crystal & symmetry & case & method & net unpaired spin inside the atomic Voronoi polyhedron [electrons] \\
\hline
diamond cubic elemental silicon & Fd$\bar{3}$m, #227 & C$_{Si}$–Cr$_{i}$ complex, charge 0, spin 2, about Cs symmetry, nucleus: Si with 4 Si at 2.35 to 2.38 Å, 5.02 Å from the atom with the most spin, mean of 2 alike & DD-PBE0 on HSE06 geometries & 0.015 \\